Computed values

[PET-OMAD-S+D3(BJ) (machine-learned potential)] BaMg2Bi2 (space group P-3m1), +3% biaxial strain in the (0001) plane, other dimensions held: E(ε) − E(0) = 15.13 meV per atom, mean biaxial stress (tension positive) = 2.349 GPa
[PBEsol] Hg4ZnSe5 (space group R3m), -1% biaxial strain in the (0001) plane: E(ε) − E(0) = 1.533 meV per atom, mean biaxial stress (tension positive) = -0.846 GPa
[PET-OMat-S (machine-learned potential)] CuAu-type MgIn, +2% biaxial strain in the (110) plane, other dimensions held (remark: doubtful: it relaxed to a cell whose proportions differ from the given one's by over 8%): E(ε) − E(0) = 5.004 meV per atom, mean biaxial stress (tension positive) = 1.630 GPa
[PET-OMAD-S+D3(BJ) (machine-learned potential)] Bi2Sb2Se3Te3 (space group R3m), +2% uniaxial strain along [11-20]: E(ε) − E(0) = 1.227 meV per atom, uniaxial stress (+ tensile, − compressive) = 0.689 GPa
[PET-OMat-S (machine-learned potential)] ZrTi2GeO8 (space group P2), +3% uniaxial strain along [010], other dimensions held: E(ε) − E(0) = 8.558 meV per atom, uniaxial stress (+ tensile, − compressive) = 7.306 GPa
[PBEsol] HgS (space group P63mc), +2.25% biaxial strain in the (0001) plane, other dimensions held: E(ε) − E(0) = 10.23 meV per atom, mean biaxial stress (tension positive) = 2.796 GPa
[EAM (force field)] TiTaCu6 (space group Pmm2), +2.4% shear strain between [100] and [001] (remark: doubtful: it relaxed to a cell whose proportions differ from the given one's by over 8%): E(ε) − E(0) = 0.674 meV per atom, τ = 0.696 GPa
[MACE-MPA-0 (machine-learned potential)] TiTaSiGe (space group Pmmm), -3% biaxial strain in the (010) plane: E(ε) − E(0) = 38.18 meV per atom, mean biaxial stress (tension positive) = -13.78 GPa
[PBEsol] YGa3O6 (space group R3), -2% biaxial strain in the (0001) plane (remark: doubtful: it includes the strain energy of another functional's geometry): E(ε) − E(0) = -0.054 meV per atom
[PET-OMat-S (machine-learned potential)] SnGeSb4Se8 (space group Cm), +3% biaxial strain in the (010) plane: E(ε) − E(0) = 3.709 meV per atom, mean biaxial stress (tension positive) = 0.554 GPa
[PET-OMAD-S (machine-learned potential)] shandite-type Ni3Tl2S2, +3% biaxial strain in the (10-10) plane: E(ε) − E(0) = 8.214 meV per atom, mean biaxial stress (tension positive) = 2.424 GPa
[PBE] SnGeSi2O8 (space group P1), +1.5% biaxial strain in the (001) plane: E(ε) − E(0) = 1.688 meV per atom, mean biaxial stress (tension positive) = 1.375 GPa
[LDA] wurtzite SiGe (space group P63mc), -1.5% uniaxial strain along [1-100]: E(ε) − E(0) = 2.417 meV per atom, uniaxial stress (+ tensile, − compressive) = -2.515 GPa
[MACE-MPA-0 (machine-learned potential)] LaYCuO4 (space group Aem2), +2.4% biaxial strain in the (010) plane: E(ε) − E(0) = 10.23 meV per atom, mean biaxial stress (tension positive) = 4.990 GPa
[PBEsol] Sn2GeSeTe2 (space group P-3m1), -0.8% biaxial strain in the (0001) plane (remark: doubtful): E(ε) − E(0) = 0.842 meV per atom
[MACE-MPA-0 (machine-learned potential)] YNbO4 (space group I-4m2), +1% uniaxial strain along [110]: E(ε) − E(0) = 0.427 meV per atom, uniaxial stress (+ tensile, − compressive) = 0.907 GPa